We ran r²SCAN+rVV10 on a parallel bilayer of boron phosphide in Ab Ab stacking (sites lettered from the bottom, anions in capitals) (remark: not checked against measurements) and found that its energy relative to Ab Bc stacking is 45.16 meV per unit cell and its interlayer spacing between the facing atomic planes is 4.164 Å.